Calculations on the B(Ga)-B(Ga) associate in hexagonal gallium mononitride (charge +1, spin 1/2, about C1 symmetry, nucleus: Ga with 4 N at 1.93 to 2.00 Å, 2.0 Å from the atom with the most spin) with DD-PBE0 on HSE06 geometries yield a ⁶⁹Ga quadrupole coupling constant of 18.7 MHz and an atomic spin population (Voronoi partitioning) of -0.005 electrons.